Calculated properties

rhombohedral Ni$_{5}$O$_{8}$ [R$\bar{3}$m] by r2SCAN+U+rVV10 => E$_{form}$ -0.9 eV per atom
Ba4Hf3O8(O2)2 [C2/m] by r2SCAN+rVV10 => E$_{form}$ -3.2 eV per atom
zincite (zinc oxide) by r2SCAN+rVV10 => E$_{form}$ -1.7 eV per atom; vs measured: formation enthalpy -348.3 kJ/mol (zincite, 298 K)
orthorhombic CrP$_{2}$ (chromium diphosphide) [Cmc2$_{1}$] by r2SCAN => E$_{form}$ -0.3 eV per atom
pyrite-type SiO2 [Pa-3] by r2SCAN => E$_{form}$ -2.5 eV per atom; vs measured: SiO2 (cristobalite): formation enthalpy -909.5 kJ/mol, or -3.142 eV/atom (298 K)
orthorhombic Al$_{3}$Li$_{2}$NaSb$_{2}$Te$_{2}$Br$_{2}$ [Pmc2$_{1}$] by r2SCAN+rVV10 => E$_{form}$ -0.9 eV per atom
orthorhombic Be$_{2}$AsN$_{3}$ [Cmc2$_{1}$] by r2SCAN => E$_{form}$ -0.7 eV per atom
Pa3BrO8 [C2/m] by r2SCAN+rVV10 => E$_{form}$ -3.3 eV per atom